Simulation summary

When the vapor-phase reaction of Pt(CH2CHCH2)2 with SiH3N(CH3)2 to form Pt(CH2CHCH2)(N(CH3)2) and SiH3CH2CHCH2 is calculated with ωB97X-D3(BJ), the Pt-N distance (new bond in the first product) is 1.90 Å, the Pt-N Mayer bond order (new bond in the first product) is 1.11, the Hirshfeld charge on the Pt in the first product is 0.22 e, the Si-C distance (new bond in the second product) is 1.88 Å, the Si-C Mayer bond order (new bond in the second product) is 1.03 and the Hirshfeld charge on the Si in the second product is 0.31 e.

We ran rev-vdW-DF2 on SiFI3* ⟶ SiI3* + F* on the Si-terminated ZrSi2(021) surface (c < a < b) (remark: this method missed its lab check; the path may rise further; only an estimate, as no saddle converged; further bonds break past the saddle) and found that its activation barrier from the adsorbed reactant is 0.01 eV and its energy of the transition state relative to the gas-phase reactant is -0.81 eV.

When a surface Zr atom (bonded to 6 O, and to N of the adsorbate; 1.1 Å below the adsorbate-free surface's top heavy atom) beside intact adsorbed HNMe2 on bare (-111) surface of monoclinic ZrO2 (coverage 0.75 per nm²) is calculated with HSE06 ΔSCF on r2SCAN+rVV10 geometries (remark: its lab check passed, but had no case like this; its calibration, in a metal, may not carry over; less sure for a transition metal in a compound), the core-level Zr 3d5/2 binding energy (from the vacuum level of the adsorbate-free surface, calibrated to one measured line) is 186.88 eV.

When Ta substituting for Si at the (211) twin boundary in C11b MoSi2 (one solute atom per 0.85 nm²) is calculated with r²SCAN (remark: not checked against measurements), the Rice-Wang change in the work of separation per solute atom (negative if embrittling) (solute at its most stable site on either fracture surface) is 0.81 eV, the change in the work of separation per area (solute at its most stable site on either fracture surface) is 0.15 J/m² and the free-surface segregation energy from a substitutional site in bulk MoSi2 (negative if bound) (solute at its most stable site on either fracture surface) is -1.93 eV.